Simulation summary

Calculations on Ba5AuAg4 [No. 123] with DFT-PBEsol yield a density of states within about 0.2 eV of the Fermi level of 0.853 states/eV per atom.
With DFT-HSE06, we obtain for the (101) surface of Pd5Cu4 [I4/mmm] (13.4 Å film) a density of states within about 0.2 eV of the Fermi level of 0.392 states/eV per atom.
With DFT-HSE06, we obtain for the (110) surface of MoAl [No. 227] (4.4 Å film) a density of states within about 0.2 eV of the Fermi level of 0.809 states/eV per atom.
Calculations on the (001) surface of TiTa [No. 129] (19.3 Å film) with DFT-PBEsol yield a density of states within about 0.2 eV of the Fermi level of 1.637 states/eV per atom.
Calculations on the (110) surface of TaMn4Al3 [No. 123] (10.6 Å film) with DFT-PBEsol yield a density of states within about 0.2 eV of the Fermi level of 0.827 states/eV per atom, a spin polarisation near the Fermi level of -51.91 % and a largest spin moment on one atom of 2.760 μB.
Calculations on Ti2NbCN2 [No. 107] with TASK yield a density of states within about 0.2 eV of the Fermi level of 0.299 states/eV per atom.
Calculations on the (110) surface of Nb3SiN [No. 63] (9.4 Å film) with DFT-r2SCAN yield a density of states within about 0.2 eV of the Fermi level of 0.556 states/eV per atom.
Calculations on Bi3Sb2Te2 [No. 12] with DFT-r2SCAN yield a density of states within about 0.2 eV of the Fermi level of 0.283 states/eV per atom.
Calculations on Ta4Al2CN [No. 164] with DFT-HSE06 yield a density of states within about 0.2 eV of the Fermi level of 0.219 states/eV per atom.
Calculations on the (001) surface of Ta3WMo8 [No. 71] (9.5 Å film) with DFT-PBEsol yield a density of states within about 0.2 eV of the Fermi level of 0.937 states/eV per atom.
Calculations on the (010) surface of V11Cr [Cmmm] (6.3 Å film) with HSEsol yield a density of states within about 0.2 eV of the Fermi level of 1.010 states/eV per atom.
With DFT-HSE06, we obtain for a (100) film of LaPtAuAl2 (about 9 Å thick (on the ordered crystal's own axes), with Ga for the outermost Al) a density of states within about 0.2 eV of the Fermi level of 0.484 states/eV per atom.
With rev-vdW-DF2, we obtain for a freestanding sheet of TiSnTaS6 [No. 8] (1 layer) a density of states within about 0.2 eV of the Fermi level of 0.299 states/eV per atom.
With DFT-r2SCAN, we obtain for the (11-20) surface of MgCu2In [No. 194] (10.9 Å film) (remark: doubtful) a density of states within about 0.2 eV of the Fermi level of 0.394 states/eV per atom.
Calculations on the (100) surface of FeCoPt2 [No. 139] (5.7 Å film) with DFT-r2SCAN yield a density of states within about 0.2 eV of the Fermi level of 0.702 states/eV per atom, a spin polarisation near the Fermi level of -59.02 % and a largest spin moment on one atom of 3.412 μB.
With r2SCAN+D3(BJ), we obtain for the (010) surface of Nb2TiC3 [No. 12] (4.7 Å film) a density of states within about 0.2 eV of the Fermi level of 0.444 states/eV per atom.
With BLYP, we obtain for the (101) surface of TiW4 [No. 87] (8.6 Å film) a density of states within about 0.2 eV of the Fermi level of 0.881 states/eV per atom.
With DFT-PBEsol, we obtain for the (001) surface of Au5Cu4Ga2 [No. 12] (9.6 Å film) a density of states within about 0.2 eV of the Fermi level of 0.353 states/eV per atom.
With DFT-HSE06, we obtain for V3Mo [No. 71] a density of states within about 0.2 eV of the Fermi level of 1.004 states/eV per atom and a mean Fermi velocity of 4.169 10⁵ m/s.
With MS-PBEl, we obtain for a thin (110)-oriented layer of CaScZnGa (about 7 Å thick) a density of states within about 0.2 eV of the Fermi level of 0.596 states/eV per atom.
Calculations on the (010) surface of SrLaGa2 [P21/m] (6.5 Å film) with HSE12s yield a density of states within about 0.2 eV of the Fermi level of 0.708 states/eV per atom.
With DFT-r2SCAN, we obtain for ordered Ta0.5Nb0.5C [No. 141] a density of states within about 0.2 eV of the Fermi level of 0.331 states/eV per atom.
Calculations on the (110) surface of Y4ZnAl [No. 123] (9.9 Å film) with DFT-r2SCAN yield a density of states within about 0.2 eV of the Fermi level of 1.208 states/eV per atom.
With DFT-PBEsol, we obtain for the (11-20) surface of LaIrAl2 [No. 160] (4.4 Å film) a density of states within about 0.2 eV of the Fermi level of 0.761 states/eV per atom.
With vdW-DF2, we obtain for monoclinic Pt3Si a density of states within about 0.2 eV of the Fermi level of 0.210 states/eV per atom.
With r2SCAN+rVV10, we obtain for the (100) surface of Ti4CoCu3 [I4mm] (6.4 Å film) a density of states within about 0.2 eV of the Fermi level of 0.831 states/eV per atom.
With DFT-HSE06, we obtain for a thin (100)-oriented layer of Rb2NaMnF6 (about 12 Å thick, with Br for the outermost F) a density of states within about 0.2 eV of the Fermi level of 0.040 states/eV per atom, a spin polarisation near the Fermi level of 10.11 % and a largest spin moment on one atom of 4.017 μB.
With HSEsol, we obtain for the (010) surface of LaYFe2CGe2 [No. 8] (8.0 Å film) a density of states within about 0.2 eV of the Fermi level of 0.281 states/eV per atom, a spin polarisation near the Fermi level of 32.50 % and a largest spin moment on one atom of 2.272 μB.
With DFT (LDA), we obtain for the (100) surface of BaIrSnGe [P4/nmm] (4.2 Å film) (remark: doubtful) a density of states within about 0.2 eV of the Fermi level of 0.494 states/eV per atom.
Calculations on a thin (100)-oriented layer of Ni2InSn2 (about 9 Å thick ({100} on the underlying tetragonal axes)) with HISS+SOC yield a density of states within about 0.2 eV of the Fermi level of 0.294 states/eV per atom.
Calculations on the (110) surface of Fe4Ge [No. 87] (4.4 Å film) with DFT-r2SCAN yield a density of states within about 0.2 eV of the Fermi level of 0.847 states/eV per atom, a spin polarisation near the Fermi level of -50.30 % and a largest spin moment on one atom of 2.964 μB.
With DFT-PBEsol, we obtain for the (11-20) surface of Co6PdNi [P3m1] (5.0 Å film) a density of states within about 0.2 eV of the Fermi level of 1.257 states/eV per atom and a largest spin moment on one atom of 1.998 μB.